Simulation summary

* Sn2GeSi2 (R-3m, rhombohedral): TM (remark: doubtful: it includes the strain energy of another functional's geometry) heat of formation 0.15 eV/atom
* Pb2Sn2Se2TeS (Cm, monoclinic), -0.8% uniaxial strain parallel to [010]: r²SCAN (remark: doubtful: the cells may differ in a second way, such as a distortion that only some of them made, so their differences needn't come from the stated change) wavenumber of the lowest-lying optical phonon at the Brillouin zone centre (negative if imaginary) 21.40 cm-1
* Ge3SSe2 (C2/c, monoclinic): HSE06 cell volume per atom 21.4 Å³/atom
* CoC2N2S2 (C2/m, monoclinic), 0.5 GPa: PBEsol+DMFT largest screened d-shell local moment in the paramagnetic phase 2.772 μ_B, largest unscreened (instantaneous) d-shell local moment 2.829 μ_B
* BaMgZnGa2 (F222, orthorhombic): HSE06 cell volume per atom 24.2 Å³/atom
* Pt3S2SeOTe2 (Cm, monoclinic): PBEsol density 9.517 g/cm^3, average distance from each atom to its closest neighbor 2.387 Å, cell length a 19.08 Å, lattice parameter b 3.704 Å, unit cell dimension c 4.935 Å, conventional unit cell angle β 90.13 deg
* Pb2HgSSe2 (P3m1, trigonal): r²SCAN cell volume per atom 34.5 Å³/atom
* BaSr3Cl8 (Pm-3m, cubic): r²SCAN electron effective mass m* 0.60 m0
* RbYS2 (P6_3/mmc, hexagonal): SOGGA (remark: without LO-TO splitting) highest phonon wavenumber at q = 0 (without LO–TO splitting) 309 cm-1
* copper germanium selenide (Imm2, orthorhombic), constrained to the Cu2GeS3 lattice: LDA electronic density of states near the Fermi level (within about 0.2 eV) 0.092 states/eV per atom
* SnSiC2 (Cm, monoclinic): LDA electronic density of states near the Fermi level (within about 0.4 eV) 0.064 states/eV per atom, mixing enthalpy with respect to Imm2 SiC and Imm2 SnC 72.75 meV atom⁻¹
* dibarium nitride (P4/nmm, tetragonal): PBEsol c-axis resistivity–mean free path product 279.7 10⁻¹⁶ Ω m²
* SrRu2O6 (P-31m): PBEsol cell volume per atom 13.4 Å³/atom
* Al3B3P4As2 (P3m1): PET-OMAD-S (machine-learned potential) (remark: without LO-TO splitting) highest phonon wavenumber at q = 0 (without LO–TO splitting) 739 cm-1
* ZrTiAu2Al2 (C2/m, monoclinic): r²SCAN cell volume per atom 17.3 Å³/atom
* YScSb2O8 (I-4m2): HISS calculated band gap 5.41 eV